Computed values

monoclinic (P21/c) HfO2 with Tb on 6.25% of the cation sites and compensating vacancies on 1.56% of the O sites, stress-free, one quasi-random Hf30Tb2O63 cell; r²SCAN+rVV10; Z*(Tb), mean: 3.92 e; Z*(Hf), mean: 5.10 e; Z*(O), mean: -2.56 e